r2SCAN run on tetragonal AlCuPd₂ (space group I4/mmm) finished: electronic density of states near the Fermi level (within about 0.4 eV) = 0.240 states/eV per atom
PET-OMat-S (machine-learned potential) run on tetragonal AlMo₄Nb₅ (space group P4/mmm) finished: Voigt–Reuss–Hill shear modulus = 57.33 GPa, Young's modulus (Voigt–Reuss–Hill average) = 156.1 GPa, elastic stiffness c11 = 298.5 GPa, elastic stiffness c12 = 134.8 GPa, elastic stiffness c13 = 139.5 GPa, elastic stiffness c33 = 271.6 GPa
HSE06 run on SrCuMnSe3 (space group P21/m), (010) surface, 3.9 Å film finished: largest local spin magnetic moment μ_spin = 4.110 Bohr magnetons
r2SCAN run on tetragonal CuMgBaAs₂ (space group I4̄m2) finished: lattice parameter a = 4.217 angstrom, unit cell dimension c = 12.97 angstrom, D_calc = 5.400 g/cm^3, avg. NN distance rNN = 2.753 angstrom, minimum nearest-neighbour distance = 2.575 angstrom
PBEsol run on triclinic CrSr₂BaF₈ (space group P1̄), neutral interstitial Cu atom (Cuᵢ), 36-site supercell finished: theoretical width of the largest electronic gap close to EF = 1.746 eV, theoretical energy gap between occupied and unoccupied states = 1.746 eV
r2SCAN run on triclinic Ti₂HfN₃ (space group P1̄), neutral antisite Hf on the Ti sublattice (Hf_{Ti}) (site 2 of 2), 24-site supercell finished: average outward relaxation of the first-neighbor shell around the defect = 0.031 angstrom, maximum change in position of a host atom = 0.064 angstrom
HSE06 run on monoclinic Ga₃La(001) surface (space group C2/m), 6.9 Å thick film finished: workfunction = 4.05 eV
EV93 run on monoclinic Al₃In₂P₂As₃ (space group Cm), Sn dopant on an Al site (Sn_{Al}) (next to 1 As and 3 P), substituted fraction x = 1/15 finished: theoretical width of the largest electronic gap close to EF = 1.409 eV, theoretical energy gap between occupied and unoccupied states = 0.000 eV